DFT results

compound; symmetry; theory; remark; result
Bi2TiAlO6; Fm-3m, #225; PBE; doubtful: it includes the strain energy of another functional's geometry; enthalpy of formation -1.93 eV atom⁻¹
ReNbTe4; P3m1, #156; rev-vdW-DF2; -; atomic volume 25.9 A^3/atom